Within DFT (r2SCAN), potassium hexabromostannate in P2$_1$/c is found to have a high-frequency relative permittivity of 3.36. Within DFT (r2SCAN), Ho$_2$Ni$_2$AlB$_6$ in Cmmm is found to have a ρ$_{ph}$(300 K) along the best-conducting direction (r2SCAN) of 20.13 μΩ-cm, a resistivity anisotropy ρ$_{max}$/ρ$_{min}$ (r2SCAN) of 1.32, a ρ$_{ph}$(77 K) from Ziman's formula with r2SCAN of 1.71 μΩ-cm, a phonon-limited TCR at 300 K of 0.479 % per K, a Drude relaxation time at 300 K (r2SCAN) of 13.3 fs and a plasma energy ħω_p (r2SCAN) of 4.06 eV.